DFT results

[r2SCAN+rVV10] orthorhombic CaBr2(010)/orthorhombic YScO3(100) interface: work of separation = 0.947 J/m^2, shortest film–substrate distance = 2.26 Å, interface dipole = 1.37 eV
[r2SCAN+rVV10] cubic PbTiO3(110)/cubic Ge(110) interface, coincidence cell 2: work of separation = 1.50 J/m^2, shortest film–substrate distance = 1.88 Å, interface dipole = -1.36 eV